Simulation summary

Compound  Space group  System  Theory  Remark  E_vac − E_CBM [eV]
PbCdOCl2  P21/c  (010) surface, 12.0 Å film  HSEsol  -  3.39
Ca2AsH  P4/nmm  (001)-oriented surface, 8.1 Å film  DFT (PBEsol)  -  1.56
ordered Mg0.4Cd0.6Te  R3m  (11-20)-oriented surface, 4.6 Å film  r2SCAN meta-GGA  -  3.12
titanium(IV) sulfide  R3m  isolated sheet, 5 layers  v2-sregTM  doubtful  6.12